DFT results

Formula & Symmetry & System & Functional & Remark & Result \\
\hline
Ru & P6$_3$/mmc, hexagonal & P atom adsorption on the (0001) surface, unreconstructed, with the B step (close-packed, with a triangular microfacet), on the vicinal (01-19) surface with terraces 10.5 Å wide on average, between A and B steps in turn, one P per 8.1 Å of step & RPBE on rescaled PBEsol geometries & the same calculation in r2SCAN+rVV10 missed its lab check & binding energy to the step (from its best terrace site to its best step site, positive if it gathers at steps) 0.30 eV; change in the step energy per length (on moving the P from the terrace to the step) -37 meV/Å; log10 of the ratio of its best step site's occupancy to its best terrace site's (dilute Boltzmann estimate at 25 °C) 5.2; log10 of the ratio of its best step site's occupancy to its best terrace site's (dilute Boltzmann estimate at 200 °C) 3.2; log10 of the ratio of its best step site's occupancy to its best terrace site's (dilute Boltzmann estimate at 400 °C) 2.3 \\
NiAl & Pm-3m, cubic & C atom adsorption on the (110) surface, unreconstructed, with the step along [1-11], on the vicinal (5 4 -1) surface with terraces 10.5 Å wide, one C per 9.9 Å of step & PBEsol & the same calculation in r2SCAN+rVV10 missed its lab check & binding energy to the step (from its best terrace site to its best step site, positive if it gathers at steps) -0.12 eV; change in the step energy per length (on moving the C from the terrace to the step) 13 meV/Å; log10 of the ratio of its best step site's occupancy to its best terrace site's (dilute Boltzmann estimate at 25 °C) -2.1; log10 of the ratio of its best step site's occupancy to its best terrace site's (dilute Boltzmann estimate at 200 °C) -1.3; log10 of the ratio of its best step site's occupancy to its best terrace site's (dilute Boltzmann estimate at 400 °C) -0.9 \\
Cu & Fm-3m, cubic & B atom adsorption on the (111) surface, unreconstructed, with the A step (close-packed, with a square microfacet), on the vicinal (557) surface with terraces 12.4 Å wide, one B per 7.6 Å of step & RPBE on rescaled PBEsol geometries & the same calculation in r2SCAN+rVV10 missed its lab check & binding energy to the step (from its best terrace site to its best step site, positive if it gathers at steps) 1.03 eV; change in the step energy per length (on moving the B from the terrace to the step) -132 meV/Å; log10 of the ratio of its best step site's occupancy to its best terrace site's (dilute Boltzmann estimate at 25 °C) 17.4; log10 of the ratio of its best step site's occupancy to its best terrace site's (dilute Boltzmann estimate at 200 °C) 11.0; log10 of the ratio of its best step site's occupancy to its best terrace site's (dilute Boltzmann estimate at 400 °C) 7.7 \\
Rh & Fm-3m, cubic & C atom adsorption on the (111) surface, unreconstructed, with the B step (close-packed, with a triangular microfacet), on the vicinal (332) surface with terraces 12.3 Å wide, one C per 8.0 Å of step & PBEsol & the same calculation in r2SCAN+rVV10 missed its lab check & binding energy to the step (from its best terrace site to its best step site, positive if it gathers at steps) 0.35 eV; change in the step energy per length (on moving the C from the terrace to the step) -43 meV/Å; log10 of the ratio of its best step site's occupancy to its best terrace site's (dilute Boltzmann estimate at 25 °C) 5.9; log10 of the ratio of its best step site's occupancy to its best terrace site's (dilute Boltzmann estimate at 200 °C) 3.7; log10 of the ratio of its best step site's occupancy to its best terrace site's (dilute Boltzmann estimate at 400 °C) 2.6 \\